Computed values

formula  case  method  remark  result
OH-terminated 4H-SiC(0001) (one OH per surface Si atom)  etch step (*C)3Si(OH) + HCl(g) → (*C)3SiCl + H2O(g) (HCl replacing OH), simulation cell of 0.98 nm²  HSE06-D3(BJ)//r2SCAN+rVV10 with a ωB97M-V cluster correction  r2SCAN+rVV10 missed its lab check on barriers; on the hexagonally stacked one of this polytype's two terraces; the saddle may be that of another motion  intrinsic activation barrier (referenced to the adsorbed reactants) 2.74 eV; barrier height relative to the separated reactants 2.47 eV; transition-state energy relative to the adsorbed products 2.53 eV
Ru(0001) surface with a full monolayer of hydrogen adsorbed at fcc sites  reaction MoCl5 → MoCl4* + Cl*, A = 1.01 nm² per cell  r2SCAN+rVV10  this method missed its lab check on barriers; crowded by its periodic images; the adsorbed molecule is an ion  ΔE‡ (from the adsorbed state) 0.41 eV
clean Si(001)-(2×1) under −3.0% biaxial strain  reaction Sb (adatom) + Si (top layer) → Sb (top layer) + Si (adatom) (an adatom's exchange into the top layer), A = 2.22 nm² per surface cell  HSE06-D3(BJ)//r2SCAN+rVV10  not checked against measurements  activation energy 1.07 eV; reverse reaction barrier 1.16 eV
single-silanol-terminated (101) surface of α-cristobalite SiO2 with a hydroxyl density of 4.9 nm⁻²  etch step (*O)SiF3 + H2(g) → *OH + SiHF3(g) (H2 breaking the last Si-O back bond; once the site has reacted with 2 HF), simulation cell of 1.63 nm²  HSE06-D3(BJ)//r2SCAN+rVV10  r2SCAN+rVV10 missed its lab check on barriers  intrinsic activation barrier (referenced to the adsorbed reactants) 2.29 eV; barrier height relative to the separated reactants 2.21 eV; transition-state energy relative to the adsorbed products 1.33 eV; maximum energy increase from any state to any later state along the reaction path, counting desorption 2.29 eV
otherwise H-covered Si(001)-2×1 with unrebonded SB steps  reaction SiH3CH3(g) → SiH3* + CH3* (dissociative adsorption) at two neighbouring atoms of a step's edge (bare Si and bare Si), 4.73 nm² cell  RPBE//r2SCAN+rVV10  r2SCAN+rVV10 missed its lab check on barriers; a spin crossing wasn't calculated  transition-state energy relative to the adsorbed state 1.50 eV; transition state energy with respect to the isolated reactants 1.73 eV; reverse reaction barrier 3.15 eV; ΔE‡_overall, largest rise from any state to a subsequent one 1.73 eV
hydroxylated rutile SnO2(110), with 4.7 terminal OH and 4.7 bridging OH per nm²  reaction O-GaMe2* + H2O → O-GaMe(OH)* + CH4 (co-reactant's ligand exchange; following O-H* + GaMe3 → O-GaMe2* + CH4; the grafted Ga is bonded to one O and one OH of the surface), 1.29 nm² cell  RPBE//r2SCAN+rVV10  r2SCAN+rVV10 missed its lab check on barriers; sensitive to the slab's thickness  transition-state energy relative to the adsorbed state 1.30 eV; transition state energy with respect to the isolated reactants 0.97 eV; activation energy of the reverse reaction starting from an intermediate 2.22 eV
amorphous HfO2 surface bearing 6.7 OH groups per nm²  reaction GeH4 → GeH3* + H* (with the H going to the surface's O), A = 1.19 nm² per cell  rev-vdW-DF2//r2SCAN+rVV10  r2SCAN+rVV10 missed its lab check on barriers; one patch of a glass that a learned potential made; other bonds change too  ΔE‡ (from the adsorbed state) 0.85 eV; TS energy relative to separated reactants 0.53 eV
Si0.5Ge0.5(100)-(2×1), with one H on each dimer atom  reaction Si-H* + AlMe2(OiPr) → Si-AlMe(OiPr)* + CH4 (ligand exchange on a hydrogen-ended surface), 1.22 nm² cell  HSE06-D3(BJ)//r2SCAN+rVV10  not checked against measurements; one random arrangement of the alloy  transition-state energy relative to the adsorbed state 1.15 eV; transition state energy with respect to the isolated reactants 0.44 eV; barrier for the back reaction of the adsorbed products 1.66 eV; energetic span δE, max(Ej − Ei) with state j after state i, desorption included 1.15 eV
Ir(111) surface, no adsorbates or surface termination groups  reaction Ni(CO)4 → Ni(CO)3* + CO* (dissociative adsorption), A = 1.02 nm² per surface cell  rev-vdW-DF2//r2SCAN+rVV10  r2SCAN+rVV10 missed its lab check on barriers  transition-state energy relative to the adsorbed state 0.03 eV; transition state energy with respect to the isolated reactants -3.36 eV; reverse reaction barrier 0.51 eV
(110)-oriented germanium in which every top surface atom carries one H atom  etch step (*Ge)(*GeH)2GeF + HF(g) + H2O(g) → (*Ge)(*GeH)GeF2 + *GeH2 + H2O(g) (HF breaking the Ge-Ge chain bond, with H2O as the proton's relay), simulation cell of 1.36 nm²  r2SCAN+rVV10  this method missed its lab check on barriers  intrinsic activation barrier (referenced to the adsorbed reactants) 2.20 eV; barrier height relative to the separated reactants 1.24 eV; transition-state energy relative to the adsorbed products 1.18 eV
bare anatase TiO2(101) surface  etch step (*F)(*O)TiF3 → the surface without it + TiF4(g) (TiF4 leaving; once the site has reacted with 4 HF), surface area of 1.16 nm² per cell  RPBE//r2SCAN+rVV10  not checked against measurements; the products lie above the transition state; the saddle covers only part of the step  Ea (relative to an intermediate) 0.22 eV; highest overall barrier between any state and a later state, with the desorption step counted 0.29 eV
hydrogenated silicon nitride glass (SiN:H, H atomic fraction 20%) represented by Si44N62H26  reaction Si-H + NH3 → Si-NH2 + H2 of one molecule with one Si-H bond, arithmetic mean across 3 typical bonds  rev-vdW-DF2 on r2SCAN+rVV10 geometries  barely checked against measurements; the glass is a bond-switching model; probably about 0.2 eV too low, to judge by coupled cluster on molecules  Ea (from the molecule's lowest state next to the bond) 2.11 eV
amorphous Al2O3 surface bearing 7.2 OH groups per nm²  reaction C3H9Si* + H2 → C3H10Si + H* at a full inhibitor layer of chlorotrimethylsilane (bound by SiMe3Cl + H* → SiC3H9* + HCl; 2.7 per nm²), A = 1.11 nm² per cell  r2SCAN+rVV10  this method missed its lab check on layers' densities and losses; one patch of a glass that a learned potential made; the slab has a lower form  ΔE‡ (from the adsorbed state) 2.29 eV; TS energy relative to separated reactants 2.22 eV; adsorbed-product state energy with respect to the isolated reactants 1.05 eV; E(separated products) − E(separated reactants) 1.43 eV; energy of desorption of the volatile product 0.37 eV
amorphous-phase HfSiO4  reaction Si-O + H2O → Si-OH + H-O of one molecule with one Si-O bond, one scissile bond (1.65 Å, chosen for a low TS), attacked Si center bound to 4 O, leaving-group O to 1 Si and 2 Hf at 102° and 127° to the scissile bond  r2SCAN+rVV10  barely checked against measurements; a learned potential made the glass; other bonds change too; probably about 0.2 eV too low, to judge by coupled cluster on molecules; the search is unsure in glasses with a metal; the highest of 2 saddles; includes the molecule's move from another atom, where it may react more easily; the attacked bond doesn't fully break; a higher saddle may lie on the way  Ea (from the molecule's lowest state next to the bond) 0.36 eV
bare (110) face of molybdenum  reaction SiPh(OMe)3 → SiPh(OMe)2* + OMe* (SiPh(OMe)3 = trimethoxy(phenyl)silane), A = 1.12 nm² per cell  rev-vdW-DF2//r2SCAN+rVV10  r2SCAN+rVV10 missed its lab check on barriers; crowded by its periodic images  ΔE‡ (from the adsorbed state) 0.44 eV; TS energy relative to separated reactants -3.55 eV
bare (111) face of copper  reaction SiPh(OMe)3 → SiPh(OMe)2* + OMe* (SiPh(OMe)3 = trimethoxy(phenyl)silane), A = 1.48 nm² per cell  optB88-vdW//r2SCAN+rVV10  r2SCAN+rVV10 missed its lab check on barriers  ΔE‡ (from the adsorbed state) 1.07 eV; TS energy relative to separated reactants 0.18 eV